Calculated properties

DFT-r2SCAN run on MnInAlS4 in I-4 finished: mean net atomic charge of Mn from Bader analysis = 1.23 e, mean net atomic charge of In from Bader analysis = 1.35 e, mean net atomic charge of Al from Bader analysis = 2.34 e, mean net atomic charge of S from Bader analysis = -1.23 e
DFT-r2SCAN run on CoSc6Se5 in C2/m finished: Co 3d PDOS at E_F (states/eV/Co atom) = 0.098, Sc 3d PDOS at E_F (states/eV/Sc atom) = 0.31, Se 4p PDOS at E_F (states/eV/Se atom) = 0.025
r2SCAN+U run on Magnéli phase Ti9O17 finished: electron density-of-states effective mass = 4.1 m₀, conduction-band effective DOS at 300 K = 2.1e+20 cm⁻³, ΔE to next CB (same spin) = 0.00 eV, density of states effective mass of holes = 16 m₀, N_V (300 K) = 1.6e+21 cm⁻³, energy offset ΔE to the next same-spin valence band = 0.03 eV
r2SCAN+rVV10 run on C13H12N4O2 in P2_1/m finished: average atomic basin volume of carbon from Bader analysis = 9.4 Å^3, average atomic basin volume of hydrogen from Bader analysis = 6.3 Å^3, average atomic basin volume of oxygen from Bader analysis = 16.3 Å^3, average atomic basin volume of nitrogen from Bader analysis = 14.4 Å^3